First-principles data

r2SCAN+U predicts that Ba3ScTi2O9 (Cmcm, #63) has an average volume per atom of 14.0 Å3/atom.
r2SCAN+rVV10 gives Mg2(O2)Cl2 (P-3m1, #164) an average volume per atom of 15.4 Å3/atom.
r²SCAN gives BaLaPd2 (Pmn21, #31) an average volume per atom of 28.1 Å3/atom.
LDA gives LaSbTe (P4/nmm, #129) an average volume per atom of 29.3 Å3/atom.
r2SCAN+rVV10 predicts that Ba6AgS5 (P-3m1, #164) has an average volume per atom of 33.5 Å3/atom.
r²SCAN gives Hf2Zr7InC8Sb (R3m, #160) an average volume per atom of 14.7 Å3/atom.
r²SCAN gives Li2Sc2Hf2N5 (P-3m1, #164) an average volume per atom of 10.7 Å3/atom.
r²SCAN gives Yb2Ta6C7 (P-3m1, #164) an average volume per atom of 12.7 Å3/atom.